Calculated properties

Task: estimate the r²SCAN+rVV10 result for a surface Ti atom (bonded to 8 Si, and to As of the adsorbate; level with the adsorbate-free surface's top heavy atom) beside intact adsorbed AsH3 on clean (001) face of TiSi2 in the C54 structure (at a coverage of 0.64/nm²) (remark: the thin slab distorts; the surface is metastable, as it has a lower form; at best metastable, as a reacted form is lower).
Answer: shortest Ti–Si bond length 2.53 Å, Ti-Si bond length (max) 2.88 Å and Ti–As bond length to the adsorbate 2.68 Å